DFT results

compound	space group	method	total magnetic moment per atom [μ_B/atom]
metaboric acid	Pna21, #33	r²SCAN	0.00